Computed values

1. Cl at the Σ17 (530)[001] symmetric tilt grain boundary in bcc W, one solute atom per 0.88 nm²: DFT (PBEsol) (remark: the same calculation in r2SCAN missed its lab check) ΔE_seg for the most stable segregation site, bulk W substitutional reference (negative = attractive) -2.35 eV